NH3 adsorbed on bare Ru(0001) (coverage 0.99 per nm², intact) was studied in rev-vdW-DF2, where its shortest bond from adsorbate N to surface Ru equals 2.20 angstrom.